First-principles data

Crystal; Symmetry; System; experimental value; Theory; Remark; Result
alpha-AuF6O2; -; +3% equibiaxial strain in (001); -; rev-vdW-DF2; -; "energy relative to the unstrained cell 0.975 meV/atom; mean in-plane stress, positive in tension 0.544 GPa"
α-BeCl2; Ibam; -2% biaxial strain in the (100) plane; -; HSE06; -; theoretical smallest direct gap 8.040 eV
hexagonal NbSn2Tl; P6_3mc; -; -; r2SCAN; doubtful: it includes the strain energy of another functional's geometry; energy of formation 0.30 eV/atom
zinc-blende CdS; F-43m; -; "CdS (P63mc): longitudinal speed of sound = 4.5 km/s (single crystal, 300 K, piezoelectrically active mode), transverse speed of sound = 1.8 km/s (300 K); CdS (hexagonal, P63mc): Poisson's ratio = 0.38 (polycrystal, 293 K); CdS (wurtzite, P63mc): Debye temperature = 215 K (calorimetric, low-temperature limit)"; LAK; -; "Poisson's ratio (Hill average) 0.387; longitudinal speed of sound in a polycrystal 4.128 km/s; transverse speed of sound in a polycrystal 1.771 km/s; elastic Debye temperature 199.7 K"
monoclinic Al3BIn2N6; Cm; -; -; r2SCAN; -; theoretical band gap 2.02 eV
HfN; P63/mmc; +3.6% uniaxial strain along [0001], other dimensions held; -; PBEsol; -; "mean distance to the nearest neighbour 2.277 Å; shortest distance from Hf to its first shell of neighbours 2.277 Å; longest distance from Hf to its first shell of neighbours 2.277 Å"
MoSe2; -; ultrathin sheet; -; PET-OMAD-S (machine-learned potential); without LO-TO splitting; top optical phonon 357 cm-1
rhombohedral ordered PtAs1.75Sb0.25; R3; -; -; MACE-MPA-0 (machine-learned potential); -; volume 19.1 Å³/atom
monoclinic ordered Mg0.25Cd0.5Zn0.25S; Cm; -; -; vdW-DF-C09; -; hole mass (harmonic mean over directions) 0.413 m_e
tetragonal OSZr; P4/nmm; +0.75% equibiaxial strain in (001); -; LDA; -; mean electron mass 0.40 m_e
Zr8N5; P-4m2; -; -; r2SCAN; -; theoretical band gap 0.00 eV
orthorhombic ordered W0.5Mo0.5Se2; Pmmn; uniaxial strain ε = -0.5% along [010]; -; PBE+D3(BJ); -; "energy relative to the unstrained cell 0.105 meV/atom; uniaxial stress, positive in tension -0.339 GPa"